First-principles data

Crystal & Space group & Theory & Formation enthalpy [eV/atom] \\
\hline
ordered Hf$_{0.25}$Ti$_{0.75}$Se$_2$ & P1 & MS0 & -1.06 \\